Simulation summary

| Compound | Symmetry | Functional | Result |
|---|---|---|---|
| LiHgTiNbO6 | Pc | HSE | net spin moment 0.00 μB per atom |
| Zr6BeAl3C8 | Pm | r2SCAN+rVV10 | width of the energy window where the principal components of Re ε differ in sign 0.70 eV; C*ab 17; CIE 1976 lightness (L*) 62; red–green coordinate a* 17; CIELAB yellow-blue coordinate b* 0.0; minimum plasma frequency over polarization directions 1.81 eV |
| Rh2WO6 | P312, No. 149 | r2SCAN+U with the gap of HSE06, with independent particles | k (film, λ = 365 nm) 1.30; film RI at 365 nm 3.56 |
| Mg3GeSe4 | Cmmm | r²SCAN | shear modulus of elasticity 43 GPa; modulus of elasticity 105 GPa |